Simulation summary

Crystal & Case & Theory & Remark & Transition level above valence band of monolayer MoS2 (-1/-2) [eV] \\
\hline
Cl on S's site near the interface of amorphous HfO2 on monolayer MoS2 & 1.3 Å into the monolayer MoS2 from interface 1 & TASK & one site in one model; a metastable level in HSE06; includes a wider rearrangement of the stack; a broken-symmetry spin state; its depth differs with its charge; the same calculation in HSE06 missed its lab check & 1.43 \\